{"compound": "IrCo12Ga3", "space_group": "P4/mmm, No. 123", "method": "DFT (r2SCAN)", "net magnetic moment μ [Bohr magnetons per atom]": 1.27}
{"compound": "MoCo2Pt", "space_group": "I4/mmm, No. 139", "method": "TPSS", "net magnetic moment μ [Bohr magnetons per atom]": 0.00}
{"compound": "Tl2RuCl2Br4", "space_group": "C2/m, No. 12", "system": "biaxial ε_∥ = -1.5%, (010) plane", "method": "DFT-PBEsol", "net magnetic moment μ [Bohr magnetons per atom]": 0.22}
{"compound": "FeRh2In3", "space_group": "P4/mmm", "method": "DFT (r2SCAN)", "remark": "not the ground state", "net magnetic moment μ [Bohr magnetons per atom]": 0.41}
{"compound": "Fe5Si", "space_group": "P-3m1, No. 164", "system": "biaxial ε_∥ = +1%, (0001) plane", "method": "WC", "net magnetic moment μ [Bohr magnetons per atom]": 1.60}
{"compound": "Sr2NiO3Br", "space_group": "P4/nmm, No. 129", "system": "fixed Sr2NiO3Cl cell", "method": "DFT (r2SCAN)", "net magnetic moment μ [Bohr magnetons per atom]": 0.14}
{"compound": "MnAu4Mg3", "space_group": "I4/mmm", "system": "+2.25% biaxial strain in the (001) plane", "method": "vdW-DF-C09", "net magnetic moment μ [Bohr magnetons per atom]": 0.50}
{"compound": "MnNiGe", "space_group": "P63/mmc, No. 194", "system": "++−− spin pattern", "method": "DFT (r2SCAN)", "net magnetic moment μ [Bohr magnetons per atom]": 0.00}